Formula; Space group; System; Theory; Energy relative to the diamond structure [meV/atom]
hexagonal-diamond Ge; P63/mmc; started as lonsdaleite; r2SCAN+D3(BJ); 19.02
graphite (C); P63/mmc; started as P63/mmc; RPA@r2SCAN; 14.22